First-principles data

One CH4 molecule in densified a-SiO₂ (guest in the most stable position of one cell, its centre 2.97 Å from the nearest atom of the empty glass, nearest guest–host pair H–O at 2.52 Å) was studied in PBE0-D3(BJ) on r²SCAN+rVV10 geometries (remark: not checked against measurements; the glass is a bond-switching model), where its E(host + dissolved gas) − E(host) − E(free gas) equals -0.19 eV.
Within detailed balance with unit sticking on r²SCAN+rVV10//rev-vdW-DF2, SiBr3I adsorbed on Si-terminated ZrSi2(021) (axes c < a < b) (remark: the same calculation in rev-vdW-DF2 missed its lab check on binding energies) is found to have a log10(k_des/s⁻¹) at 200 °C of 10.4, a log10(k_des/s⁻¹) at 300 °C of 11.5 and a log10(k_des/s⁻¹) at 400 °C of 12.2.
Within DFT (r2SCAN), an In atom (bonded to 5 O; to 6 O without the defect; 2.36 Å from the defect) at an O vacancy (charge +2; the missing O was bonded to 2 In and 2 Zn; nearest metals In at 2.4 Å, Zn at 2.4 Å, In at 2.4 Å, Zn at 2.5 Å and Zn at 3.2 Å) in amorphous InGaZnO4 (cooled at 270 K/ps) (remark: not checked against measurements; a learned potential made the glass; without the cell's charged background, about 0.2 eV higher per unit of positive charge; with the core hole its sign may differ) is found to have an initial-state In 1s core-level shift (CLS) from the mean In binding energy in the defect-free film of 0.57 eV and an In 1s binding energy shift without final-state effects, relative to the same atom in the absence of the defect of 0.28 eV.
Within rev-vdW-DF2, the reaction Ti(N(CH3)2)2(NH3)* → Ti(N(CH3)2)2* + NH3* on N/Ti-terminated TiN(100) (remark: this method missed its lab check) is found to have a transition-state energy relative to the adsorbed reactant of 0.54 eV.